Calculated properties

Hg4ZnTe5 in R3m, #160, hole carriers by r2SCAN+SOC (remark: The undoped crystal's own electrons and holes change the coefficient by 10 μV/K or more up to 10¹⁹ per cm³ at 300 K, up to 10¹⁹ at 600 K and up to 10²⁰ at 900 K, and the second set's often at heavier doping and lower temperature too. Those values, of which some even have their sign reversed, hang on the overlap, and on giving electrons and holes the same relaxation time. r2SCAN can close a real gap) -> highest power factor over relaxation time (with a coefficient of at least 100 microvolt per K, 300 K) 2.2 ×10¹⁰ W/(m K² s), highest power factor over relaxation time (with a coefficient of at least 100 microvolt per K, 600 K) 8.4 ×10¹⁰ W/(m K² s), highest power factor over relaxation time (with a coefficient of at least 100 microvolt per K, 900 K) 18 ×10¹⁰ W/(m K² s)
Sr2SnBiP in P21/m, #11, electrons in the conduction band by r2SCAN+SOC (remark: The undoped crystal's own electrons and holes change the coefficient by 10 μV/K or more up to 10¹⁸ per cm³ at 600 K and up to 10¹⁹ at 900 K, and the second set's often at heavier doping and lower temperature too. Those values hang on the gap, and on giving electrons and holes the same relaxation time. r2SCAN usually makes a gap too narrow. HSE06 gives these bands a gap of 0.40 eV) -> highest power factor over relaxation time (600 K) 23 ×10¹⁰ W/(m K² s)
CsGeTaS5 in P-1, #2, hole carriers by r2SCAN+SOC (remark: The undoped crystal's own electrons and holes change the coefficient by 10 μV/K or more up to 10¹⁸ per cm³ at 900 K, and the second set's often at heavier doping and lower temperature too. Those values hang on the gap, and on giving electrons and holes the same relaxation time. r2SCAN usually makes a gap too narrow. HSE06 gives these bands a gap of 1.70 eV) -> highest power factor over relaxation time (900 K) 24 ×10¹⁰ W/(m K² s)
AuInGeS3 in Cmcm, #63, electrons in the conduction band by HSE06+SOC -> highest power factor over relaxation time (300 K) 12 ×10¹⁰ W/(m K² s), highest power factor over relaxation time (600 K) 37 ×10¹⁰ W/(m K² s), highest power factor over relaxation time (900 K) 65 ×10¹⁰ W/(m K² s)
Li2CeP2 in P-3m1, electrons by HSE06+SOC (remark: The electrons are so heavy that they may hop rather than move in bands, which the calculation assumes) -> highest power factor over relaxation time (300 K) 12 ×10¹⁰ W/(m K² s), highest power factor over relaxation time (600 K) 16 ×10¹⁰ W/(m K² s), highest power factor over relaxation time (900 K) 17 ×10¹⁰ W/(m K² s)
Be5Te3Se2 in I-4m2, #119, electrons in the conduction band by r2SCAN+SOC -> highest power factor over relaxation time (with a coefficient of at least 100 microvolt per K, 900 K) 38 ×10¹⁰ W/(m K² s)
Ba4BiSbO in I4mm, electrons by r2SCAN+SOC (remark: The undoped crystal's own electrons and holes change the coefficient by 10 μV/K or more up to 10¹⁸ per cm³ at 900 K, and the second set's often at heavier doping and lower temperature too. Those values hang on the gap, and on giving electrons and holes the same relaxation time. r2SCAN usually makes a gap too narrow. HSE06 gives these bands a gap of 0.70 eV) -> highest power factor over relaxation time (600 K) 16 ×10¹⁰ W/(m K² s), highest power factor over relaxation time (900 K) 29 ×10¹⁰ W/(m K² s)
Sr4ZrN4 in P-1, #2, hole carriers by r2SCAN+SOC (remark: The undoped crystal's own electrons and holes change the coefficient by 10 μV/K or more up to 10¹⁸ per cm³ at 900 K, and the second set's often at heavier doping and lower temperature too. Those values hang on the gap, and on giving electrons and holes the same relaxation time. r2SCAN usually makes a gap too narrow. HSE06 gives these bands a gap of 1.76 eV) -> highest power factor over relaxation time (900 K) 16 ×10¹⁰ W/(m K² s)
monoclinic NiP2 in C2/c, #15, hole carriers by HSE06+SOC -> highest power factor over relaxation time (with a coefficient of at least 100 microvolt per K, 300 K) 9.4 ×10¹⁰ W/(m K² s)
Y3WB7 in Cmcm, #63, electrons in the conduction band by HSE06+SOC -> highest power factor over relaxation time (300 K) 9.3 ×10¹⁰ W/(m K² s)
Pb5I2F8 in R3m, #160, hole carriers by r2SCAN+SOC -> highest power factor over relaxation time (with a coefficient of at least 100 microvolt per K, 300 K) 2.7 ×10¹⁰ W/(m K² s), highest power factor over relaxation time (with a coefficient of at least 100 microvolt per K, 600 K) 5.3 ×10¹⁰ W/(m K² s)
BaMg5Sb4 in P-3m1, holes by r2SCAN+SOC (remark: The undoped crystal's own electrons and holes change the coefficient by 10 μV/K or more up to 10¹⁸ per cm³ at 600 K and up to 10¹⁹ at 900 K, and the second set's often at heavier doping and lower temperature too. Those values, of which some even have their sign reversed, hang on the gap, and on giving electrons and holes the same relaxation time. r2SCAN usually makes a gap too narrow. HSE06 gives these bands a gap of 0.65 eV) -> highest power factor over relaxation time (300 K) 3.4 ×10¹⁰ W/(m K² s), highest power factor over relaxation time (600 K) 10 ×10¹⁰ W/(m K² s), highest power factor over relaxation time (900 K) 18 ×10¹⁰ W/(m K² s)
C14H16N2O8Zn in P-1, #2, hole carriers by HSE06+SOC -> highest power factor over relaxation time (900 K) 53 ×10¹⁰ W/(m K² s)
La2MgSnO6 in R-3, #148, electrons in the conduction band by HSE06+SOC -> highest power factor over relaxation time (300 K) 6.0 ×10¹⁰ W/(m K² s), highest power factor over relaxation time (600 K) 20 ×10¹⁰ W/(m K² s), highest power factor over relaxation time (900 K) 42 ×10¹⁰ W/(m K² s)
Ge4TeSe3 in Pmn21, #31, hole carriers by HSE06+SOC -> highest power factor over relaxation time (900 K) 110 ×10¹⁰ W/(m K² s)
LaAgO2 in P63/mmc, #194, hole carriers by HSE06+SOC -> highest power factor over relaxation time (300 K) 34 ×10¹⁰ W/(m K² s), highest power factor over relaxation time (600 K) 51 ×10¹⁰ W/(m K² s), highest power factor over relaxation time (900 K) 63 ×10¹⁰ W/(m K² s)
CsNa3P4O12·4H2O in Imm2, #44, hole carriers by HSE06+SOC (remark: The holes are so heavy that they may hop rather than move in bands, which the calculation assumes) -> highest power factor over relaxation time (300 K) 4.0 ×10¹⁰ W/(m K² s), highest power factor over relaxation time (600 K) 3.6 ×10¹⁰ W/(m K² s), highest power factor over relaxation time (900 K) 3.6 ×10¹⁰ W/(m K² s)
alpha-Sb2Te3, electrons in the conduction band by HSE06+SOC -> highest power factor over relaxation time (300 K) 12 ×10¹⁰ W/(m K² s), highest power factor over relaxation time (600 K) 41 ×10¹⁰ W/(m K² s), highest power factor over relaxation time (900 K) 81 ×10¹⁰ W/(m K² s)
La3AgGeS7 in P63, #173, electrons in the conduction band by HSE06+SOC -> highest power factor over relaxation time (900 K) 19 ×10¹⁰ W/(m K² s)
zircon-type CeSiO4, electrons in the conduction band by HSE06+SOC (remark: The electrons are so heavy that they may hop rather than move in bands, which the calculation assumes) -> highest power factor over relaxation time (300 K) 7.6 ×10¹⁰ W/(m K² s), highest power factor over relaxation time (600 K) 5.6 ×10¹⁰ W/(m K² s), highest power factor over relaxation time (900 K) 4.2 ×10¹⁰ W/(m K² s)
Ba8Bi4OF2 in I4/mmm, #139, electrons in the conduction band by HSE06+SOC -> highest power factor over relaxation time (300 K) 3.3 ×10¹⁰ W/(m K² s), highest power factor over relaxation time (600 K) 8.5 ×10¹⁰ W/(m K² s), highest power factor over relaxation time (900 K) 15 ×10¹⁰ W/(m K² s)
ZnTe in P63mc, #186, hole carriers by r2SCAN+SOC -> highest power factor over relaxation time (300 K) 4.4 ×10¹⁰ W/(m K² s), highest power factor over relaxation time (600 K) 11 ×10¹⁰ W/(m K² s), highest power factor over relaxation time (900 K) 20 ×10¹⁰ W/(m K² s)
Bi2Te3-type In2Te3 in R-3m, holes by HSE06+SOC -> highest power factor over relaxation time (600 K) 1.4 ×10¹⁰ W/(m K² s), highest power factor over relaxation time (900 K) 1.3 ×10¹⁰ W/(m K² s)
LaAuSb in P63/mmc, #194, electrons in the conduction band by r2SCAN+SOC (remark: The undoped crystal's own electrons and holes change the coefficient by 10 μV/K or more up to 10²⁰ per cm³ at 300 K, up to 10²⁰ at 600 K and up to 10²⁰ at 900 K, and the second set's often at heavier doping and lower temperature too. Those values, of which some even have their sign reversed, hang on the overlap, and on giving electrons and holes the same relaxation time. r2SCAN can close a real gap) -> highest power factor over relaxation time (300 K) 5.1 ×10¹⁰ W/(m K² s)
β′-Mg9Si5, hole carriers by HSE06+SOC -> highest power factor over relaxation time (900 K) 80 ×10¹⁰ W/(m K² s)
IrS2 in Pnma, #62, electrons in the conduction band by r2SCAN+SOC (remark: The undoped crystal's own electrons and holes change the coefficient by 10 μV/K or more up to 10¹⁹ per cm³ at 600 K and up to 10²⁰ at 900 K, and the second set's often at heavier doping and lower temperature too. Those values, of which some even have their sign reversed, hang on the gap, and on giving electrons and holes the same relaxation time. r2SCAN usually makes a gap too narrow. HSE06 gives these bands a gap of 1.11 eV) -> highest power factor over relaxation time (300 K) 9.3 ×10¹⁰ W/(m K² s), highest power factor over relaxation time (600 K) 21 ×10¹⁰ W/(m K² s), highest power factor over relaxation time (900 K) 28 ×10¹⁰ W/(m K² s)
Ba4Bi2O in I4mm, #107, electrons in the conduction band by r2SCAN+SOC (remark: The undoped crystal's own electrons and holes change the coefficient by 10 μV/K or more up to 10¹⁸ per cm³ at 600 K and up to 10¹⁹ at 900 K, and the second set's often at heavier doping and lower temperature too. Those values hang on the gap, and on giving electrons and holes the same relaxation time. r2SCAN usually makes a gap too narrow. HSE06 gives these bands a gap of 0.49 eV) -> highest power factor over relaxation time (600 K) 16 ×10¹⁰ W/(m K² s)
MgZn4Te5 in P3m1, electrons by HSE06+SOC -> highest power factor over relaxation time (300 K) 5.5 ×10¹⁰ W/(m K² s), highest power factor over relaxation time (600 K) 24 ×10¹⁰ W/(m K² s), highest power factor over relaxation time (900 K) 56 ×10¹⁰ W/(m K² s)
β-Mg2V2O7, hole carriers by HSE06+SOC (remark: The holes are so heavy that they may hop rather than move in bands, which the calculation assumes) -> highest power factor over relaxation time (300 K) 8.5 ×10¹⁰ W/(m K² s), highest power factor over relaxation time (600 K) 11 ×10¹⁰ W/(m K² s), highest power factor over relaxation time (900 K) 11 ×10¹⁰ W/(m K² s)
Ca4GeSi in R-3m, #166, hole carriers by HSE06+SOC -> highest power factor over relaxation time (300 K) 45 ×10¹⁰ W/(m K² s), highest power factor over relaxation time (600 K) 59 ×10¹⁰ W/(m K² s), highest power factor over relaxation time (900 K) 66 ×10¹⁰ W/(m K² s)
Cu2HgGeSe2S2 in Fmm2, #42, hole carriers by HSE06+SOC -> highest power factor over relaxation time (with a coefficient of at least 100 microvolt per K, 300 K) 13 ×10¹⁰ W/(m K² s)
ZnS in P3m1, #156, electrons in the conduction band by r2SCAN+SOC -> highest power factor over relaxation time (300 K) 1.8 ×10¹⁰ W/(m K² s), highest power factor over relaxation time (600 K) 4.7 ×10¹⁰ W/(m K² s), highest power factor over relaxation time (900 K) 8.0 ×10¹⁰ W/(m K² s)